Computed values

* Gd3Si5 on top of silicon(111): r2SCAN areal energy density of the interface 0.28 J/m²
* hafnium disilicide on top of AlGaN2(0001): r2SCAN areal energy density of the interface 1.12 J/m²
* gold on top of gallium phosphide (110): r2SCAN areal energy density of the interface 0.67 J/m²
* PdCoO2 on top of beryllium telluride (001): r2SCAN areal energy density of the interface -3.17 J/m²
* magnesium on top of silicon(100): r2SCAN areal energy density of the interface 0.76 J/m²
* RhSi on c-BN(110): r2SCAN areal energy density of the interface 3.61 J/m²
* Sc5Sn3 on top of diamond(110): r2SCAN areal energy density of the interface 3.41 J/m²
* scandium monosilicide on top of silicon(100), with segregated Au: r2SCAN areal energy density of the interface 0.85 J/m²